DFT results

r2SCAN+rVV10 gives the reaction Si-N + HF → Si-F + H-N of one molecule with one Si-N bond in Si4O5N2 with an amorphous structure (at one 1.84 Å bond picked for a low product, with the attacked Si bonded to 3 O and 1 N, and the leaving N to 3 Si at angles of 110° and 142° to the bond, with the molecule beside it, before it reacts) (remark: a learned potential made the glass) a net Bader charge of the silicon atom under attack of 3.20 e, a net Bader charge on the departing N of -2.24 e, an AIM charge on the fluorine atom from the reactant molecule of -0.81 e and a Bader effective charge of the H atom that undergoes transfer of 0.73 e. r2SCAN+rVV10 predicts that the reaction Si-CH3 + H2 → Si-H + CH4 of one molecule with one Si-CH3 bond in amorphous organosilicate dielectric (SiCOH) containing one -CH3 group per silicon atom (simulated as Si22C22O33H66) (one representative site, still adsorbate-free, r(Si–C) = 1.85 Å, first shell of attacked Si: 3 O + 1 C, of leaving C: 3 H + 1 Si, at 110°, 111° and 112° from the C–Si bond) (remark: the glass is a bond-switching model) has a net Bader charge of the silicon atom under attack of 3.15 e and a net Bader charge on the departing C of -0.77 e. r2SCAN+rVV10 predicts that the reaction Si-N + H2O → Si-OH + H-N of one molecule with one Si-N bond in a-SiOCN (11 at.% H, Si40O40N18C10H14 supercell) (at one 1.72 Å bond picked as typical, with the attacked Si bonded to 2 O and 2 N, and the leaving N to 3 Si at angles of 122° and 127° to the bond, with the molecule beside it, before it reacts) (remark: the glass is a bond-switching model) has a net Bader charge of the silicon atom under attack of 3.18 e, a net Bader charge on the departing N of -2.30 e, an AIM charge on the oxygen atom from the reactant molecule of -1.27 e and a Bader effective charge of the H atom that undergoes transfer of 0.64 e. r2SCAN+rVV10 predicts that the reaction Si-C + NH3 → Si-NH2 + H-C of one molecule with one Si-C bond in Si42C10O64 model of amorphous silicon oxycarbide containing 9 at.% carbon and no hydrogen (at one 1.96 Å bond picked for a low product, with the attacked Si bonded to 3 O and 1 C, and the leaving C to 4 Si at angles of 105°, 106° and 127° to the bond, before the molecule comes) (remark: the glass is a bond-switching model) has a net Bader charge of the silicon atom under attack of 3.09 e and a net Bader charge on the departing C of -2.60 e. r2SCAN+rVV10 gives the reaction Si-Si + H2 → Si-H + H-Si of one molecule with one Si-Si bond in amorphous Si40C44H60 (SiC:H, [H] = 42 at.%) (at one 2.29 Å bond picked for a low transition state, with the attacked Si bonded to 2 C and 2 Si, and the leaving Si to 1 H, 2 C and 1 Si at angles of 94°, 107° and 116° to the bond, with the molecule beside it, before it reacts) (remark: the glass is a bond-switching model) a net Bader charge of the silicon atom under attack of 1.64 e, a net Bader charge on the departing Si of 1.65 e, a Bader charge of the molecule's attacking hydrogen of -0.02 e and a Bader effective charge of the H atom that undergoes transfer of 0.01 e. r2SCAN+rVV10 predicts that the reaction Si-O + H2S → Si-SH + H-O of one molecule with one Si-O bond in amorphous SiO2 (at one 1.64 Å bond picked for a low product, with the attacked Si bonded to 4 O, and the leaving O to 2 Si at an angle of 128° to the bond, in the product) (remark: a learned potential made the glass) has a net Bader charge of the silicon atom under attack of 3.12 e, a net Bader charge on the departing O of -1.48 e, an AIM charge on the sulfur atom from the reactant molecule of -0.60 e and a Bader effective charge of the H atom that undergoes transfer of 0.67 e. r2SCAN+rVV10 predicts that the reaction Si-O + H2O → Si-OH + H-O of one molecule with one Si-O bond in amorphous Si44O66 (SiOₓ, x = 1.5) (at one 1.65 Å bond picked for a low transition state, with the attacked Si bonded to 3 O and 1 Si, and the leaving O to 2 Si at an angle of 121° to the bond, at the transition state) (remark: the glass is a bond-switching model; the highest of 2 saddles) has a net Bader charge of the silicon atom under attack of 2.84 e, a net Bader charge on the departing O of -1.56 e, an AIM charge on the oxygen atom from the reactant molecule of -1.38 e and a Bader effective charge of the H atom that undergoes transfer of 0.67 e. r2SCAN+rVV10 predicts that the reaction Si-C + H2 → Si-H + H-C of one molecule with one Si-C bond in a-SiBCN (8 at.% H, Si28B24N54C8H10 supercell) (at one 1.82 Å bond picked for a low transition state, with the attacked Si bonded to 3 N and 1 C, and the leaving C to 1 B and 2 Si at angles of 106° and 133° to the bond, at the transition state) (remark: the glass is a bond-switching model; other bonds change too; the attacked bond doesn't fully break) has a net Bader charge of the silicon atom under attack of 3.04 e, a net Bader charge on the departing C of -2.39 e, a Bader charge of the molecule's attacking hydrogen of -0.49 e and a Bader effective charge of the H atom that undergoes transfer of 0.20 e. r2SCAN+rVV10 predicts that the reaction Si-O + H2 → Si-H + H-O of one molecule with one Si-O bond in borophosphosilicate glass with a 3:2:14 molar ratio of boron to phosphorus to silicon (model composition Si28B6P4O75) (at one 1.62 Å bond picked for a low product, with the attacked Si bonded to 4 O, and the leaving O to 1 B and 1 Si at an angle of 121° to the bond, with the molecule beside it, before it reacts) (remark: the glass is a bond-switching model; other bonds change too) has a net Bader charge of the silicon atom under attack of 3.27 e, a net Bader charge on the departing O of -1.61 e, a Bader charge of the molecule's attacking hydrogen of -0.03 e and a Bader effective charge of the H atom that undergoes transfer of 0.04 e. r2SCAN+rVV10 predicts that the reaction Si-O + H2 → Si-H + H-O of one molecule with one Si-O bond in hybrid organosilica glass (SiCOH) with CH2 substituted for one in four bridging oxygens (simulation cell Si32C16O48H32) (state: reactant complex, site: one bond picked for low ETS, r = 1.63 Å, attacked Si coordination: 3 O + 1 C, leaving O coordination: 2 Si at 127° to the bond) (remark: the glass is a bond-switching model) has a net Bader charge of the silicon atom under attack of 3.15 e, a net Bader charge on the departing O of -1.63 e, a Bader charge of the molecule's attacking hydrogen of 0.02 e and a Bader effective charge of the H atom that undergoes transfer of -0.02 e. r2SCAN+rVV10 predicts that the reaction Si-H + H2O → Si-OH + H2 of one molecule with one Si-H bond in hydrogenated amorphous silicon carbonitride (SiCN:H) with 39% H (modelled as Si36N22C28H54) (at one 1.5 Å bond picked for a low transition state, with the attacked Si bonded to 1 H, 1 N and 2 C, and the leaving H to 1 Si, before the molecule comes) (remark: the glass is a bond-switching model) has a net Bader charge of the silicon atom under attack of 2.83 e and a net Bader charge on the departing H of -0.68 e. r2SCAN+rVV10 predicts that the reaction Si-C + NH3 → Si-NH2 + H-C of one molecule with one Si-C bond in hydrogenated amorphous silicon carbonitride (SiCN:H) with 21% H (modelled as Si46N32C26H28) (at one 1.91 Å bond picked for a low product, with the attacked Si bonded to 2 N and 2 C, and the leaving C to 1 H and 3 Si at angles of 84°, 114° and 122° to the bond, with the molecule beside it, before it reacts) (remark: the glass is a bond-switching model) has a net Bader charge of the silicon atom under attack of 2.95 e, a net Bader charge on the departing C of -2.05 e, an AIM charge on the nitrogen atom from the reactant molecule of -1.34 e and a Bader effective charge of the H atom that undergoes transfer of 0.46 e. r2SCAN+rVV10 predicts that the reaction Si-N + NH3 → Si-NH2 + H-N of one molecule with one Si-N bond in hydrogenated amorphous silicon nitride (a-SiN:H, 20 at.% H, Si44N62H26 supercell) (at one 1.78 Å bond picked for a low transition state, with the attacked Si bonded to 1 H and 3 N, and the leaving N to 3 Si at angles of 107° and 120° to the bond, at the transition state) (remark: the glass is a bond-switching model) has a net Bader charge of the silicon atom under attack of 2.96 e, a net Bader charge on the departing N of -2.20 e, an AIM charge on the nitrogen atom from the reactant molecule of -1.44 e and a Bader effective charge of the H atom that undergoes transfer of 0.49 e. r2SCAN+rVV10 predicts that the reaction Si-O + H2O → Si-OH + H-O of one molecule with one Si-O bond in Na2Si2O5 with an amorphous structure (at one 1.57 Å bond picked for a low transition state, with the attacked Si bonded to 4 O, and the leaving O to 1 Si and 3 Na at angles of 92°, 100° and 147° to the bond, at the transition state) (remark: a learned potential made the glass; other bonds change too; the attacked bond doesn't fully break) has a net Bader charge of the silicon atom under attack of 3.23 e, a net Bader charge on the departing O of -1.53 e, an AIM charge on the oxygen atom from the reactant molecule of -1.37 e and a Bader effective charge of the H atom that undergoes transfer of 0.61 e. r2SCAN+rVV10 gives the reaction Si-Si + H2 → Si-H + H-Si of one molecule with one Si-Si bond in a-Si:H with 10 at.% H (H12Si108 model) (at one 2.43 Å bond picked for a low product, with the attacked Si bonded to 4 Si, and the leaving Si to 4 Si at angles of 62°, 91° and 119° to the bond, at the transition state) (remark: a learned potential made the glass; the highest of 2 saddles; a higher saddle may lie on the way) a net Bader charge of the silicon atom under attack of -0.35 e, a net Bader charge on the departing Si of 0.14 e, a Bader charge of the molecule's attacking hydrogen of -0.22 e and a Bader effective charge of the H atom that undergoes transfer of 0.08 e. r2SCAN+rVV10 gives the reaction Si-N + HF → Si-F + H-N of one molecule with one Si-N bond in amorphous Si3N4 (at one 1.78 Å bond picked for a low transition state, with the attacked Si bonded to 4 N, and the leaving N to 3 Si at angles of 116° and 125° to the bond, before the molecule comes) (remark: a learned potential made the glass) a net Bader charge of the silicon atom under attack of 3.06 e and a net Bader charge on the departing N of -2.30 e.